Simulation summary

[DFT (r2SCAN)] diamond (C), complex of a C self-interstitial and a C self-interstitial, net charge 0 e (remark: such values missed their lab check): initial-state C 1s binding-energy shift from the perfect crystal (mean over 2 atoms 2.8 Å from the defect's centre, the lower in value of 2 sorts there) = -0.37 eV, initial-state C 1s binding-energy shift from the perfect crystal (one atom 2.8 Å from the defect's centre, the higher in value of 2 sorts there) = -0.03 eV, initial-state C 1s binding-energy shift from the perfect crystal (one atom 2.9 Å from the defect's centre) = -0.04 eV, initial-state C 1s binding-energy shift from the perfect crystal (one atom 3.4 Å from the defect's centre) = -0.26 eV
[DFT (r2SCAN)] 4H-SiC (No. 186), complex of C-site O and an O interstitial, 4H polytype, +2 charge state, C site with 4 Si neighbors at 1.88–1.90 Å (remark: such values missed their lab check): initial-state C 1s binding-energy shift from the perfect crystal (one atom 2.6 Å from the defect's centre) = 2.00 eV, initial-state C 1s binding-energy shift from the perfect crystal (mean over 2 atoms 2.7 Å from the defect's centre) = 0.94 eV, initial-state C 1s binding-energy shift from the perfect crystal (mean over 2 atoms 3.0 Å from the defect's centre) = 0.89 eV, initial-state C 1s binding-energy shift from the perfect crystal (mean over 2 atoms 3.1 Å from the defect's centre) = 1.04 eV, initial-state C 1s binding-energy shift from the perfect crystal (mean over 2 atoms 3.5 Å from the defect's centre, the lower in value of 2 sorts there) = 0.70 eV, initial-state C 1s binding-energy shift from the perfect crystal (one atom 3.5 Å from the defect's centre, the higher in value of 2 sorts there) = 1.25 eV